amorphous Hf17.3Y12.6Al4Ti2.2O63.9 was studied in r2SCAN+rVV10 (remark: a learned potential made the glass), where its material density equals 7.140 g/cc, its Young's modulus E equals 134 GPa, its mean cation coordination number equals 6.19, its bond length averaged over all bonds equals 2.149 Å and its ΔEf equals -3.72 eV/atom.
Within r2SCAN with HSE06's shift, amorphous Hf17.1Ta10.1Ti4.4O68.4 (remark: a learned potential made the glass) is found to have a calculated Tauc bandgap Eg of 4.45 eV and a refractive index at 633 nm of 2.138.